Calculated properties

1. α-cristobalite SiO2(101) surface with 4.9 single silanol groups per nm², band of the C-C stretch of CH bonded to two C and Mg (the lower in wavenumber of 2 such; one mode per cell) at the reacting site after the step O-SiMe3* + MgCp2 → O-Mg(C5H5)* + Si(C5H5)Me3 (earlier: SiMe3(NMe2) binds at O-H and loses NMe2 as HNMe2), 1.6 nm² cell: r2SCAN+rVV10 (remark: not checked against measurements; the product may have lower forms) IR intensity per cell from the dynamic dipole normal to the surface 0.1 km/mol